Task: estimate the SCAN result for cubic perovskite PbTiO3 (starting from the Pm-3m structure).
Answer: ΔE relative to P4mm 28.65 meV atom⁻¹